optB88-vdW on rev-vdW-DF2 geometries run on adsorbate-free Cu(100) surface, ordered monolayer of the phosphonic acid C12H24F3O3P (R-PO(OH)2 → RPO3H* + ½ H2, R = 12,12,12-trifluorododecyl), 4.51 molecules per nm², 2 per cell (remark: not checked against measurements; noisy by about 0.05 eV) finished: work function of the bare surface = 4.85 eV
rev-vdW-DF2 run on adsorbate-free Al(111) surface, ordered monolayer of the phosphonic acid C11H23O3P (R-PO(OH)2 → RPO3H* + ½ H2, R = undec-10-enyl), 3.63 molecules per nm², 1 per cell (remark: not checked against measurements) finished: work function of the bare surface = 4.30 eV
rev-vdW-DF2 run on adsorbate-free Ta(110) surface, ordered monolayer of the carboxylic acid C7H5F9O2 (R-COOH → RCOO* + ½ H2, R = 1H,1H,2H,2H-perfluorohexyl), 2.61 molecules per nm², 1 per cell (remark: not checked against measurements) finished: work function of the bare surface = 5.02 eV
optB88-vdW on rev-vdW-DF2 geometries run on adsorbate-free Pt(111) surface, ordered monolayer of the carboxylic acid C9H18O2 (R-COOH → RCOO* + ½ H2, R = octyl), 5 molecules per nm², 1 per cell (remark: not checked against measurements; noisy by about 0.05 eV) finished: work function of the bare surface = 5.99 eV
BEEF-vdW on rev-vdW-DF2 geometries run on bare Ir(111), ordered monolayer of the thiol C10H5F17S (R-SH → RS* + ½ H2, R = 1H,1H,2H,2H-perfluorodecyl), 2.24 molecules per nm², 1 per cell (remark: not checked against measurements) finished: work function of the bare surface = 5.72 eV